DFT results

Formula  Symmetry  Case  Theory  Result
SrNiC2  Amm2  T/K = 600  r2SCAN  phonon thermal conductivity in the a direction inside one 100 nm grain 3.6 W/m·K; lattice contribution to the thermal conductivity along b within one grain of size 100 nm 5.8 W/m·K; c-axis κ_ph within one 100 nm crystallite 6.2 W/m·K
Sc6InS4  Cmcm  -  r2SCAN  phonon energy at 50% accumulation of the 77 K electrical resistivity 16 meV